First-principles data

DFT-HSE06 run on Ga_Al near the Al2O3/Al0.25Ga0.75N(0001) interface, 0.9 Å inside the a-Al2O3 layer, measured from interface 2 with the N-face (000-1) of Al0.25Ga0.75N, site bonded to 1 N atoms and 3 O atoms (remark: one site in one model; one charge is only metastable; the glass itself may hold the carrier; this method missed its lab check; includes rebonding) finished: optical (vertical) defect level for charge +1 → 0, referenced to the valence band edge of Al0.25Ga0.75N = 1.92 eV, E_relax after vertical transition (+1 → 0) = 2.33 eV, ΔQ (+1/0) = 8.7 amu^½ Å
DFT-HSE06 run on a Ga vacancy near the interface of Si3N4 on the polar faces of Al0.25Ga0.75N, 5.8 Å into the Al0.25Ga0.75N from interface 1, the metal face, (0001), of Al0.25Ga0.75N against Si3N4, at a site bonded to 4 N (remark: one site in one model; a metastable level; a broken-symmetry spin state; this method missed its lab check) finished: optical (vertical) defect level for charge +1 → 0, referenced to the valence band edge of Al0.25Ga0.75N = 1.36 eV, E_relax after vertical transition (+1 → 0) = 0.39 eV, optical (vertical) defect level for charge 0 → +1, referenced to the valence band edge of Al0.25Ga0.75N = 0.60 eV, E_relax after vertical transition (0 → +1) = 0.37 eV, ΔQ (+1/0) = 1.5 amu^½ Å